Calculations on the (100) face of W-Mo compound W3Mo (P4/nmm, tetragonal) (4.7 Å thick film) with r2SCAN meta-GGA yield a surface energy per unit area of 4.19 J/m^2.
With PET-OMAD-S (machine-learned potential), we obtain for the (100) face of Ba-Ir-Sn compound BaIr2Sn2 (I4/mmm, tetragonal) (4.4 Å thick film) a surface energy per unit area of 0.86 J/m^2.
Calculations on the (110) face of Hf-Cu compound Hf3Cu (P4/mmm, tetragonal) (11.0 Å thick film) with DFT (PBEsol) yield a surface energy per unit area of 1.96 J/m^2.
With PET-OMat-S (machine-learned potential), we obtain for the (11-20) surface of BaRhZn2 (R3m) (8.7 Å film) a surface energy per unit area of 0.63 J/m^2.
Calculations on the (010) surface of In2Ga2STe5 (Cm) (4.2 Å film) with optPBE-vdW (remark: doubtful: it includes the strain energy of another functional's geometry) yield a surface energy per unit area of 0.25 J/m^2.
Calculations on the (0001) face of Fe-Ni compound Fe7Ni2 (P-3m1, trigonal) (7.3 Å thick film) with PET-OMat-S (machine-learned potential) yield a surface energy per unit area of 2.66 J/m^2.
With HSE06 hybrid DFT, we obtain for the (100) face of Au-Ga-Sn compound Au8Ga3Sn2 (C2/m, monoclinic) (20.0 Å thick film) (remark: doubtful: it includes the strain energy of another functional's geometry) a surface energy per unit area of 0.71 J/m^2.
With MACE-MPA-0 (machine-learned potential), we obtain for the (110) surface of Mg2ScZn (P4mm) (4.4 Å film) a surface energy per unit area of 0.89 J/m^2.